compound, space group, case, method, remark, result
CsTlClI, P4mm, "(110) surface, 10.3 Å film", PBEsol, -, ionization potential 4.89 eV
trigonal Br1 Ge1 I1, #156, "nanosheet, thickness of 2 layers", LDA, doubtful, conduction band minimum below the vacuum level 3.84 eV
orthorhombic As1 Nb1 P1 Ta1, #44, "neutral vacant Ta site, 36 atoms per supercell", r2SCAN, -, "near-Fermi-level density of states (DOS, window half-width ≈ 0.4 eV) 0.372 states/eV per atom"
tetragonal Ba1 Ca1 Nb2 O6, #123, -, PBEsol, -, "near-Fermi-level density of states (DOS, window half-width ≈ 0.4 eV) 0.244 states/eV per atom"
Ge7Si, P3m1, -, PBE, -, unit cell dimension a 4.042 Å; unit-cell parameter c 13.25 Å
tetragonal Al5 Co1 Ni4, #83, -, MACE-MPA-0 (machine-learned potential), -, modulus of rigidity (Hill average) 76.06 GPa; polycrystalline Young's modulus (Hill) 199.1 GPa; elastic constant C11 275.8 GPa; elastic constant C12 95.30 GPa; elastic constant C13 148.6 GPa; elastic constant C33 228.3 GPa
monoclinic Ge3 Si4 Sn1, #8, "neutral vacant Sn site, 32 atoms per supercell", GFN1-xTB (tight binding), -, computed energy separation between the highest filled and lowest empty states 0.000 eV
trigonal Ga1 In1 N1 Sb1, #156, -, MACE-MPA-0 (machine-learned potential), -, modulus of rigidity (Hill average) 19.99 GPa; polycrystalline Young's modulus (Hill) 53.54 GPa; elastic constant C11 73.89 GPa; elastic constant C12 41.32 GPa; elastic constant C13 40.68 GPa; elastic constant C33 113.6 GPa